Calculated properties

Task: estimate the scalar-relativistic MP2 result for an isolated pair of neutral La and Pb atoms (lowest electronic state found, relative to the separate atoms) (remark: not checked against measurements).
Answer: interaction energy at a separation of 0.45 Å 6775.4 eV, interaction energy at a separation of 0.5 Å 4925.6 eV, interaction energy at a separation of 0.6 Å 2715.9 eV, interaction energy at a separation of 0.7 Å 1574.1 eV, interaction energy at a separation of 0.9 Å 605.6 eV and interaction energy at a separation of 1 Å 386.6 eV

Q: What does scalar-relativistic Hartree-Fock give for an isolated neutral La–Re atom pair (lowest-energy state found, with respect to the isolated atoms) (remark: not checked against measurements; lacks spin-orbit coupling, which matters here)?
A: The interaction energy at a separation of 1.1 Å is 205.7 eV, the interaction energy at a separation of 1.2 Å is 130.0 eV, the interaction energy at a separation of 1.3 Å is 82.48 eV, the interaction energy at a separation of 1.4 Å is 52.43 eV, the interaction energy at a separation of 1.5 Å is 33.33 eV and the interaction energy at a separation of 1.6 Å is 21.25 eV.